DFT results

formula  system  functional  remark  transition level above valence band of 4H-SiC (+1/0) [eV]
a Si vacancy with N in place of C beside it near the interface of nitrided SiO2 on the polar faces of 4H-SiC  3.2 Å into the 4H-SiC from interface 1, the Si face, (0001), of 4H-SiC against nitrided SiO2  HISS  one site in one model; includes a wider rearrangement of the stack; a broken-symmetry spin state; the same calculation in HSE06 missed its lab check  0.52